Task: estimate the AM05 result for a neutral C interstitial in CsO2 (space group I4/mmm) (under -2% of biaxial strain in the (001) plane, 24-atom cell, Cs-rich) (remark: doubtful: it includes the strain energy of another functional's geometry).
Answer: defect formation energy -4.3 eV

Q: What does r2SCAN give for a neutral Li interstitial defect (Liᵢ) in ordered In₀.₈Al₀.₂As₀.₂P₀.₈ (space group No. 8) (30-atom cell, from the pure elements)?
A: The defect formation energy is 0.3 eV.

Task: estimate the PET-OMat-S (machine-learned potential) result for a neutral Y-on-Sc antisite (site 1 of 3) in YSc3AlN5 (space group Cm) (30-atom cell, from the pure elements).
Answer: defect formation energy 0.9 eV

Q: What does r2SCAN+rVV10 give for a neutral missing Se atom (v_Se) (site 2 of 2) in Pt₃TeS₃Se₂ (space group No. 8) (27-atom cell, from the pure elements) (remark: doubtful: it includes the strain energy of another functional's geometry)?
A: The defect formation energy is 1.8 eV.

Task: estimate the PET-OMat-S (machine-learned potential) result for a neutral Ag-on-Ni antisite (Ag_Ni) (next to 2 Ag and 10 Ni) in AgNi₇ (space group No. 225) (32-atom cell, Ni-rich).
Answer: defect formation energy -0.4 eV

Q: What does PBE give for a neutral O interstitial defect (Oᵢ) in tungsten monoboride (WB) (space group No. 15) (32-atom cell, W-rich)?
A: The defect formation energy is 2.3 eV.

Task: estimate the SevenNet-0 (machine-learned potential) result for a neutral Al-on-Pt antisite (Al_Pt) in AlPtMo₆ (space group No. 200) (32-atom cell, from the pure elements).
Answer: defect formation energy 0.0 eV

Q: What does LDA give for a neutral missing C atom (v_C) in Ti₂CN (space group No. 166) (32-atom cell, from the pure elements)?
A: The defect formation energy is 1.0 eV.

Task: estimate the RPBE result for a neutral Ge-on-Sn antisite (Ge_Sn) in ordered Ge₀.₈₇₅Sn₀.₁₂₅ (space group No. 156) (under +3% of biaxial strain in the (0001) plane, 32-atom cell, Sn-rich).
Answer: defect formation energy -0.1 eV

Task: estimate the revPBE result for a neutral missing Zr atom (v_Zr) in C15 W₂Zr (24-atom cell, W-rich) (remark: doubtful: it includes the strain energy of another functional's geometry).
Answer: defect formation energy 5.7 eV

Task: estimate the PBEsol result for a neutral Ga vacancy (site 2 of 2) in D022-TiGa3 (space group I4/mmm) (36-atom cell, Ti-rich).
Answer: defect formation energy 1.3 eV

Task: estimate the MACE-MPA-0 (machine-learned potential) result for a neutral missing P atom (v_P) in ordered AlAs₀.₅P₀.₅ (space group No. 115) (32-atom cell, from the pure elements).
Answer: defect formation energy 3.6 eV

Task: estimate the PBEsol result for a neutral O vacancy (next to 2 Ge and 1 Sn) in SnGe2SiO8 (space group Cmmm) (24-atom cell, from the pure elements).
Answer: defect formation energy 4.0 eV

Task: estimate the SevenNet-l3i5 (machine-learned potential) result for a neutral Mo vacancy in HfMoN2 (space group P-6m2) (36-atom cell, from the pure elements).
Answer: defect formation energy 1.6 eV

Task: estimate the PBE+D3 result for a neutral native In interstitial (Inᵢ) in Al₅In₂AsSb₆ (space group No. 1) (28-atom cell, from the pure elements) (remark: doubtful: it includes the strain energy of another functional's geometry).
Answer: defect formation energy 2.2 eV

Q: What does rev-vdW-DF2 give for a neutral missing Te atom (v_Te) (next to 3 As and 3 Ge) in Ge₂SbAsTe₅ (space group No. 156) (36-atom cell, from the pure elements)?
A: The defect formation energy is 2.0 eV.